Computed values

In3Al3N2As4 (P3m1, #156) by revPBE+D3(BJ) → electronic density of states near the Fermi level (within about 0.4 eV) 0.117 states/eV per atom
VPtSSe3 (P3m1, #156) by DFT-PBE → net spin moment 0.21 μ_B/atom
KLiSnN2 (P-4m2), -0.5% biaxial strain in the (100) plane by DFT (r2SCAN) → mh* (harmonic average over directions) 1.780 m_0, strain energy per atom 0.466 meV/atom, half-trace of the in-plane stress tensor (compression negative) -0.663 GPa
Nb2CGe (P63/mmc, #194), same cell size and shape as Nb2CSn by LAK → electronic density of states near the Fermi level (within about 0.2 eV) 0.428 states/eV per atom
PbGe3 (P3m1) by DFT (LDA) → E_f 0.21 eV atom⁻¹
PtNiAl3 (P3m1, #156), at 12 GPa by DFT (LDA) → V/N 13.5 Å3/atom
ordered Sn0.5Ge0.5 (P3m1, #156) by GFN1-xTB (tight binding) → V/N 28.6 Å3/atom
ZrSnS4, ultrathin sheet by DFT (LDA) → IP 6.63 eV
PbSi4C5 (R3m, #160) by PET-OMat-S (machine-learned potential) → Hill-averaged shear modulus GH 132.6 GPa, E_Hill 315.2 GPa, c11 366.1 GPa, c12 67.90 GPa, c13 55.98 GPa, c33 430.5 GPa
scandium orthoniobate (Cmmm, #65), ε_[100] = +0.75%, uniaxial by DFT-PBE (remark: without LO-TO splitting) → highest optical phonon frequency at Γ 763 1/cm
Zn2SeTe (P3m1) by DFT-PBE (remark: doubtful: it includes the strain energy of another functional's geometry) → E_f -0.54 eV atom⁻¹
In3PSb2 (I4/mmm, #139), at 1 GPa by PET-MAD-S 1.6 (machine-learned potential) → V/N 25.3 Å3/atom